Calculations on triclinic BiIn₃Te₆ (P1̄) with r2SCAN yield a net magnetization of 0.00 μB/atom.
Calculations on orthorhombic Ca₂Sc₂O₅ (Pnnm) with r2SCAN yield a volume of 12.2 A^3/atom.
With r2SCAN+DMFT at 600 K with U = 7 eV and a fixed double counting, paramagnetic, we obtain for Ni2Pd6Ag (I4/mmm) (u: 7.0, double counting: fixed, bands: r2scan, kelvin: 600) a charge gap of the paramagnetic DMFT solution of 0.0 eV, a largest long-time local moment (z component, paramagnetic DMFT) of 0.70 μ_B and a largest single-axis instantaneous local moment from dynamical mean-field theory of 1.07 μ_B.
Calculations on NiTeO4 (P-421m) with r2SCAN+U yield a G-modulus of 87 GPa and a Young modulus of 225 GPa.
Calculations on tetragonal Mn₄VO₁₀ (P4₂/mnm) with r2SCAN+U yield an E_f of -1.97 eV per atom.
With r2SCAN+rVV10, we obtain for triclinic ScVMoO₇ (P1̄) a volume of 14.8 A^3/atom.
Calculations on tetragonal CaSc₂Ni (P4/nmm) with r2SCAN (remark: the magnetic order is undecided) yield a maximum local magnetic moment of 0.54 μ_B, a net magnetization of 0.13 T, a magnitude of the spin polarization at the Fermi level of 1 % and an energy of the lowest non-ferromagnetic order relative to the ferromagnetic state of 2 meV per magnetic atom.
Calculations on cubic CsEu₂F₇ (Fd3̄m) with PBEsol yield a f-electron excitation energy to the unoccupied bands in the Hubbard-I approximation of 9.1 eV.
With r2SCAN, we obtain for tetragonal Cr₂Zn (I4/mmm) a calculated VBM–CBM gap of 0.28 eV.
With r2SCAN, we obtain for trigonal Zn₂N (P3̄m1) a volume of 13.5 A^3/atom.
Calculations on CaScCF (R-3m) with r2SCAN yield a calculated VBM–CBM gap of 0.00 eV.
Calculations on orthorhombic GaCrGeS₅ (Pmn2₁) with r2SCAN+rVV10 yield a calculated direct band gap of 1.02 eV.
Calculations on triclinic TeSO (P1̄) (no spin) with r2SCAN+rVV10 yield a mass per unit volume of 4.56 g/cc and a cohesive energy of 3.36 eV per atom.
Calculations on hexagonal SrRuO₅ (P6₄22) with r2SCAN (remark: the magnetic order is undecided) yield a maximum local magnetic moment of 0.80 μ_B, a net magnetization of 0.03 T and an energy of the lowest non-ferromagnetic order relative to the ferromagnetic state of -9 meV per magnetic atom.
With HSE06, we obtain for SnSiSe3 (Ibam) a calculated VBM–CBM gap of 0.37 eV.
Calculations on orthorhombic KTlBr₄ (Pnna) with r2SCAN+rVV10 yield a net magnetization of 0.00 μB/atom.
With r2SCAN, we obtain for the (210) surface of NbN (Fm-3m) (remark: perhaps lowered by a distortion) a surface energy σ of 1.71 J/m2.
Calculations on tetragonal PbOs₂O₆ (P4/mmm) with HSE06 yield a calculated direct band gap of 2.02 eV, a mass per unit volume of 9.87 g/cc and an energy relative to competing phases of 107 meV atom⁻¹.
Calculations on monoclinic zirconium triselenide (P2₁/m) with r2SCAN+rVV10 yield a G-modulus of 23 GPa and a Young modulus of 56 GPa.
Calculations on HfSn2O6 (Pmn21) with r2SCAN+rVV10 yield a mass per unit volume of 7.76 g/cc, an energy relative to competing phases of 19 meV atom⁻¹ and a cohesive energy of 5.98 eV per atom.
With r2SCAN+rVV10, we obtain for SiSO4 (P1) a volume of 12.5 A^3/atom.
Calculations on tetragonal Sr₂TiReO₆ (I4/m) with r2SCAN yield a mass per unit volume of 6.86 g/cc and a cohesive energy of 6.18 eV per atom.
Calculations on tetragonal V₄Mn (I4/m) with r2SCAN yield an incompressibility of 184 GPa.
Calculations on orthorhombic NaYbSiO₄ (Pnma) with HSE06 yield a calculated VBM–CBM gap of 4.88 eV.
Calculations on Zn2PN3 (Cmc21) with r2SCAN yield a mass per unit volume of 5.40 g/cc, an energy relative to competing phases of -202 meV atom⁻¹ and a cohesive energy of 4.00 eV per atom.
Calculations on orthorhombic ZrMnOs (Imma) with r2SCAN yield a maximum local magnetic moment of 3.12 μ_B, a net magnetization of 0.00 T, a magnitude of the spin polarization at the Fermi level of 0.00 % and an energy of the lowest non-ferromagnetic order relative to the ferromagnetic state of -24 meV per magnetic atom.
Calculations on orthorhombic Ru₂InSb₅ (Pnma) with r2SCAN+rVV10 yield a mass per unit volume of 8.56 g/cc, an energy relative to competing phases of 180 meV atom⁻¹, a cohesive energy of 3.84 eV per atom and a D(E_F) of 0.54 per eV per atom.
With rev-vdW-DF2, we obtain for triclinic C₄₂H₂₂O₂N₆S₈ (P1̄) a volume of 11.0 A^3/atom.
Calculations on monoclinic AlClF₄ (P2₁/c) with HSE06 yield a calculated VBM–CBM gap of 5.00 eV.
Calculations on triclinic Al₃TiO₆ (P1) with r2SCAN+U yield a net magnetization of 0.00 μB/atom.
Calculations on MgBe4CN2 (R-3m) with r2SCAN yield a G-modulus of 196 GPa and a Young modulus of 442 GPa.
Calculations on trigonal Ca₂Y₂O₅ (P3̄) with r2SCAN yield a net magnetization of 0.00 μB/atom.